Simulation summary

According to PBEsol, chalcopyrite copper indium sulfide (I-42d, #122) (biaxially strained by -1.5% in the (001) plane) has an E_strain of 2.154 meV per atom and a mean biaxial stress (tension positive) of -1.126 GPa.

At the PBEsol+D3(BJ) level, AgNCO (Cmcm, #63) (remark: doubtful: it relaxed to a cell whose proportions differ from the given one's by over 8%) shows a min. optical phonon freq. at Γ (imag. as negative) of 26.35 cm-1.

According to PET-OMat-S (machine-learned potential), the Sr-Ca-Ag-Li compound Sr5CaAg4Li2 (C2/m, #12) has a K_0 of 23 GPa.

According to MS0, the Y-Pt-Cu-Ga compound YPt4CuGa2 (P4/mmm, #123) (remark: doubtful: it includes the strain energy of another functional's geometry) has a formation energy from the elements of -0.7 eV/atom.

At the CHGNet 0.3.0 (machine-learned potential) level, Rb2VCl3F (Immm, #71) (remark: not the ground state) shows a polycrystalline shear modulus in the Voigt-Reuss-Hill approximation of 7.81 GPa, a Young's modulus (Voigt–Reuss–Hill average) of 20.84 GPa, a polycrystalline Poisson's ratio ν (Hill average) of 0.334, a longitudinal sound velocity v_l (polycrystalline) of 3.214 km/s, a polycrystalline transverse sound velocity of 1.605 km/s and a θ_D^el of 178.3 K.

According to PBEsol, Mg2CdHgTe4 (magnesium cadmium mercury telluride) (I-4, #82) has a second-order elastic constant C13 of 33.56 GPa, a second-order elastic constant C33 of 49.45 GPa, a second-order elastic constant C44 of 17.80 GPa, a polycrystalline Poisson's ratio ν (Hill average) of 0.352, a longitudinal sound velocity v_l (polycrystalline) of 3.215 km/s and a polycrystalline transverse sound velocity of 1.534 km/s.

According to LDA, SnPbSi2Te6 (P312, #149) has a min. optical phonon freq. at Γ (imag. as negative) of 20.81 cm-1.

According to r2SCANh, CrTiSi3C5 (P3m1) has a volume of 11 A^3/atom.

According to r2SCAN, Ca3Ga2As4 (calcium gallium arsenide) (C2/c, #15) has a m_h* (harmonic average over directions) of 0.240 mₑ and a largest normal-mode wavenumber at the simulation cell's Brillouin-zone center of 263.2 cm-1.

At the vdW-DF level, the Ba-La-Zn-Ga compound BaLaZn2Ga2 (P-3m1, #164) shows a near-Fermi-level density of states (DOS, window half-width ≈ 0.2 eV) of 0.475 states/eV per atom.

According to PBEsol+D3(BJ), ZnIn2SnO6 (zinc indium tin oxide) (R3, #146) has an electron band mass of 0.17 mₑ.

At the HSE06 level, W6RhNi (Pm-3) (remark: without LO-TO splitting) shows a highest Γ-point phonon frequency of 259 cm-1.